DD-PBE0 gives BiBa$_4$Cl$_5$ in Immm, #71 a calculated band gap of 2.48 eV.
PBEsol gives PbMgSe$_2$ in P$\bar{3}$m1, #164 (remark: doubtful) a static dielectric constant of 38.8.
PBEsol predicts that CuIrHf in Cmcm, #63 (biaxially strained by -2.25% in the (010) plane, cell otherwise fixed) (remark: without LO-TO splitting) has a highest zone-center phonon frequency of 274 cm-1.
PET-MAD-S 1.6 (machine-learned potential) gives Cs2AgAuTiS4 in C222 a bulk modulus of 27 GPa.
r2SCAN predicts that Cu$_2$IrMg in P4/mmm, #123 has a density of states within about 0.2 eV of the Fermi level of 0.501 states/eV per atom, a mean Fermi velocity of 5.386 10⁵ m/s, a Drude plasma energy (mean over directions) of 6.081 eV, a Drude plasma energy (in the basal plane) of 6.137 eV, a Drude plasma energy (along c) of 5.968 eV and a resistivity times mean free path, ρλ (mean over directions) of 8.551 10⁻¹⁶ Ω m².
PBEsol gives Au$_3$Ag$_2$Ca in R3m, #160 a density of states within about 0.4 eV of the Fermi level of 0.360 states/eV per atom, a shear modulus (Hill average) of 35.42 GPa, a Young's modulus (Hill average) of 95.84 GPa, a highest zone-centre vibration of the computed cell of 237.7 cm⁻¹, an energy of mixing from CaAu5 and CaAg5 in the F-43m structure of -50.41 meV/atom and a Poisson's ratio (Hill average) of 0.353.
r2SCAN gives ordered In$_{0.4}$Ga$_{0.2}$Al$_{0.4}$As in I$\bar{4}$m2, #119 (remark: without LO-TO splitting) a highest zone-center phonon frequency of 374 cm-1.
r2SCAN gives NbTiGe in P$\bar{6}$2m, #189 a lattice constant a of 6.889 Å, a lattice constant c of 3.602 Å, a density of 7.181 g/cm³, a mean distance to the nearest neighbour of 2.613 Å and a shortest distance from Nb to another atom of 2.746 Å.
HLE17 gives Ga$_6$PAs$_5$ in C222, #21 a calculated band gap of 0.81 eV.
rSCAN gives MnMgSi in P4/nmm, #129 (remark: not the ground state) a net magnetic moment of 0.79 μB/atom.
r2SCAN predicts that LiO$_4$Cl in I$\bar{4}$2m, #121 (remark: doubtful) has a hole mass (harmonic mean over directions) of 4.446 m_e.
PET-OMAD-S (machine-learned potential) predicts that K2CdBr2Cl2 in C2/m (-2.25% biaxial strain in the (001) plane) has a volume of 29.1 Å³/atom.
HSE06 gives CsRbLa2O4 in P-6m2 (+1.5% biaxial strain in the (0001) plane) a calculated smallest direct gap of 4.526 eV.
PET-MAD-S 1.6 (machine-learned potential) gives BeRb$_4$P$_2$ in R$\bar{3}$m, #166 a volume of 35.8 Å³/atom.
HSE06 predicts that Sn$_7$C in P$\bar{4}$3m, #215 (shear strain of +1.5% between the [001] and [110] directions) has a calculated band gap of 0.00 eV.
PBEsol gives CaSc2Ni3 in P4/mmm a lowest optical phonon at the zone centre (negative if imaginary) of 79.65 cm⁻¹.
r2SCAN gives Ba2LuWO6 in C2/m a formation energy of -3.14 eV/atom.
MACE-MPA-0 (machine-learned potential) predicts that HgCd$_2$STe$_2$ in Imm2, #44 has a shear modulus (Hill average) of 13.26 GPa, a Young's modulus (Hill average) of 35.59 GPa, a Poisson's ratio (Hill average) of 0.342, a longitudinal speed of sound in a polycrystal of 3.047 km/s, a transverse speed of sound in a polycrystal of 1.495 km/s and an elastic Debye temperature of 155.5 K.
r2SCAN predicts that ordered HfPtZn$_{0.5}$Hg$_{0.5}$ in C2/m, #12 has a lowest optical phonon at the zone centre (negative if imaginary) of 53.85 cm⁻¹.
HSE06 gives InSb$_2$GaAlAs$_5$ in Cm, #8 a volume of 27.4 Å³/atom.
HSE03 gives BaSeBr in Immm a calculated band gap of 2.40 eV.
PET-OMAD-S+D3(BJ) (machine-learned potential) predicts that TiSiC$_2$ in P6$_3$mc, #186 has a shear modulus (Hill average) of 75.44 GPa, a Young's modulus (Hill average) of 199.5 GPa, an elastic constant C11 of 326.6 GPa, an elastic constant C12 of 110.6 GPa, an elastic constant C13 of 129.2 GPa and an elastic constant C33 of 294.0 GPa.
vdW-DF3-opt1 gives Ni$_2$CuLa$_2$ in Immm, #71 a density of states within about 0.2 eV of the Fermi level of 0.806 states/eV per atom.
r2SCAN predicts that Lu4N2O3 in C2/m has a density of 9.879 g/cm³, a mean distance to the nearest neighbour of 2.186 Å, a lattice constant a of 10.91 Å, a lattice constant b of 3.318 Å, a lattice constant c of 8.504 Å and a β of the conventional cell of 122.1 °.